LaCoGaSi (Cmcm)
functional: PBEsol
theoretical band gap: 0.00 eV

AlGa2 (I4/mmm), constrained to the InGa2 lattice
functional: BEEF-vdW
remark: doubtful
mean Fermi velocity: 8.856 10⁵ m/s

Sn3Se3S2Te (Cm)
functional: r²SCAN+D3(BJ)
mean distance from the Sn site to its 6 nearest neighbours: 2.707 Å

H2CdF4 (C2/m), at 5 GPa
functional: PBEsol
theoretical band gap: 4.58 eV

LaCoZn3 (Pm-3m)
functional: PBEsol
density of states within about 0.2 eV of the Fermi level: 0.776 states/eV per atom
spin polarisation near the Fermi level: 1.50 %
largest spin moment on one atom: 0.080 μB

Y3InN2 (P6_3/mmc), at 12 GPa
functional: r²SCAN
change in volume: -8.754 %

Ni8B3C (P422)
functional: HSE06
density of states within about 0.4 eV of the Fermi level: 0.361 states/eV per atom

In3PSb2 (P4/mmm)
functional: RPA@r²SCAN
formation energy: 0.16 eV per atom